First-principles data

Compound, Symmetry, Case, Functional, Result
PtRhSc2, P4/mmm, -, MACE-MPA-0 (machine-learned potential), frequency of the lowest Γ-point optical mode (negative values denote imaginary frequencies) 91.73 cm^-1
MgSn2Pb2Te5, R3m, -, r2SCAN, frequency of the lowest Γ-point optical mode (negative values denote imaginary frequencies) 23.54 cm^-1
ordered Sn0.125Ge0.25Si0.625, Pmm2, -, PBEsol, frequency of the lowest Γ-point optical mode (negative values denote imaginary frequencies) 65.98 cm^-1
AgLa2Si, Fm-3m, -, MACE-MPA-0 (machine-learned potential), frequency of the lowest Γ-point optical mode (negative values denote imaginary frequencies) 63.89 cm^-1
BSi2P, I-42d, under 8 GPa pressure, PET-MAD-S 1.6 (machine-learned potential), frequency of the lowest Γ-point optical mode (negative values denote imaginary frequencies) 210.9 cm^-1
LiNbO3-type ZnSnO3, R3c, "+4.5% uniaxial strain along [1-100], other dimensions held", PBEsol, frequency of the lowest Γ-point optical mode (negative values denote imaginary frequencies) 94.55 cm^-1
beta-indium monoselenide, -, "+2% [1-100] uniaxial strain, lateral dimensions fixed", r2SCAN+D3(BJ), frequency of the lowest Γ-point optical mode (negative values denote imaginary frequencies) 15.51 cm^-1
NiAs-type barium oxide, -, "ε_[1-100] = +1.2%, uniaxial", rigid-ion Morse (force field), frequency of the lowest Γ-point optical mode (negative values denote imaginary frequencies) 84.17 cm^-1
ordered CaIn0.5Ga0.5P, P4mm, under 3 GPa pressure, SevenNet-0 (machine-learned potential), frequency of the lowest Γ-point optical mode (negative values denote imaginary frequencies) 25.76 cm^-1
Ru2LaSiAs, I4mm, +1% (001) biaxial strain, PBEsol, frequency of the lowest Γ-point optical mode (negative values denote imaginary frequencies) 114.9 cm^-1
Hf2N2Se, Immm, -, PBEsol, "frequency of the lowest Γ-point optical mode (negative values denote imaginary frequencies) 47.26 cm^-1; direction-averaged optical dielectric constant 8.551; average lattice thermal conductivity at room temperature 9.773 W m⁻¹ K⁻¹; κl,avg (300 K, no isotope scattering) 9.924 W m⁻¹ K⁻¹; long-wavelength refractive index n∞ averaged over polarisation directions 2.924"
Zn2CdMg3S6, P3m1, -, PET-MAD-S 1.6+D3(BJ) (machine-learned potential), "frequency of the lowest Γ-point optical mode (negative values denote imaginary frequencies) 33.13 cm^-1; average lattice thermal conductivity at room temperature 9.633 W m⁻¹ K⁻¹; κph(300 K) perpendicular to the c axis 12.20 W m⁻¹ K⁻¹; κL along the c axis at room temperature 4.494 W m⁻¹ K⁻¹; κl,avg (300 K, no isotope scattering) 10.06 W m⁻¹ K⁻¹"
Ag5Sr, F-43m, under 1 GPa pressure, PET-OMat-S (machine-learned potential), frequency of the lowest Γ-point optical mode (negative values denote imaginary frequencies) 48.47 cm^-1
ordered Mg0.5Cd0.5S0.5Se0.5, P4/mmm, -, WC, frequency of the lowest Γ-point optical mode (negative values denote imaginary frequencies) 53.09 cm^-1
CdZn4Se2Te3, R3m, "+2% uniaxial strain along [1-100], other dimensions held", r2SCAN, frequency of the lowest Γ-point optical mode (negative values denote imaginary frequencies) 26.67 cm^-1
AuCuSr2O4, P4/mmm, -, r2SCAN, frequency of the lowest Γ-point optical mode (negative values denote imaginary frequencies) 74.37 cm^-1
AlClBrI, P21/m, -, r2SCAN+D3(BJ), frequency of the lowest Γ-point optical mode (negative values denote imaginary frequencies) 16.70 cm^-1
ordered Ta0.75Nb0.25CoGe, P-43m, "ε_[110] = +1%, uniaxial", HSE06, frequency of the lowest Γ-point optical mode (negative values denote imaginary frequencies) 118.9 cm^-1
L12 titanium trialuminide, -, -, SevenNet-0 (machine-learned potential), frequency of the lowest Γ-point optical mode (negative values denote imaginary frequencies) 177.2 cm^-1
Sn5Ge4C3, P3m1, -, r2SCAN, frequency of the lowest Γ-point optical mode (negative values denote imaginary frequencies) -30.57 cm^-1
1T-HfSe2, P-3m1, +1.2% shear strain between [1-100] and [11-20], r2SCAN+D3(BJ), "frequency of the lowest Γ-point optical mode (negative values denote imaginary frequencies) 104.9 cm^-1; average lattice thermal conductivity at room temperature 8.616 W m⁻¹ K⁻¹; κph(300 K) perpendicular to the c axis 11.82 W m⁻¹ K⁻¹; κL along the c axis at room temperature 2.203 W m⁻¹ K⁻¹; κl,avg (300 K, no isotope scattering) 8.709 W m⁻¹ K⁻¹"
AgAu, P-6m2, -, HSE12s, frequency of the lowest Γ-point optical mode (negative values denote imaginary frequencies) 102.0 cm^-1
V2TiC2, R-3m, -, r2SCAN, frequency of the lowest Γ-point optical mode (negative values denote imaginary frequencies) 157.7 cm^-1
Ti6PdPt, Pm-3, "+2.25% biaxial strain in the (110) plane, other dimensions held", r2SCAN, frequency of the lowest Γ-point optical mode (negative values denote imaginary frequencies) 114.0 cm^-1
ordered Sn0.5Ge0.5, P3m1, +0.75% (11-20) biaxial strain, PBEsol, frequency of the lowest Γ-point optical mode (negative values denote imaginary frequencies) 34.13 cm^-1
AlZn2Ba2, Immm, -, PET-MAD-S 1.6 (machine-learned potential), frequency of the lowest Γ-point optical mode (negative values denote imaginary frequencies) 57.38 cm^-1
SnAl2Ru3, P-3m1, lattice parameters set to Fe3Al2Sn values, PBEsol, frequency of the lowest Γ-point optical mode (negative values denote imaginary frequencies) 184.1 cm^-1
ordered In0.25Ga0.5Al0.25Sb0.5As0.5, Cm, "ε_[001] = -3%, uniaxial", PBE0+SOC, frequency of the lowest Γ-point optical mode (negative values denote imaginary frequencies) 50.45 cm^-1
ZrS (zirconium monosulfide), I41md, -, BLYP, frequency of the lowest Γ-point optical mode (negative values denote imaginary frequencies) 144.7 cm^-1
RbF2, I4/mmm, -, PBEsol, frequency of the lowest Γ-point optical mode (negative values denote imaginary frequencies) 90.24 cm^-1
In3AlP3Bi, R3m, -, r2SCAN, "frequency of the lowest Γ-point optical mode (negative values denote imaginary frequencies) 49.70 cm^-1; average lattice thermal conductivity at room temperature 11.20 W m⁻¹ K⁻¹; κph(300 K) perpendicular to the c axis 10.21 W m⁻¹ K⁻¹; κL along the c axis at room temperature 13.18 W m⁻¹ K⁻¹; κl,avg (300 K, no isotope scattering) 11.22 W m⁻¹ K⁻¹"
Ir2TaB4, Immm, -, PBEsol, frequency of the lowest Γ-point optical mode (negative values denote imaginary frequencies) 73.17 cm^-1